First-principles data

With r2SCAN-D4//ωB97X-D3(BJ), we obtain for gaseous PdF(hfac) (name: fluoro(hexafluoroacetylacetonato)palladium) (remark: not checked against measurements) an electron affinity at the fixed neutral geometry of 2.62 eV, an adiabatic electron affinity of 3.01 eV and an anion vertical electron detachment energy (VEDE) of 3.75 eV. Calculations on gaseous Cr(CO)4(NH3) (name: amminetetracarbonylchromium) with ωB97M-V//ωB97X-D3(BJ) (remark: not checked against measurements) yield an electron affinity at the fixed neutral geometry of 0.71 eV, an adiabatic electron affinity of 0.93 eV and an anion vertical electron detachment energy (VEDE) of 1.30 eV.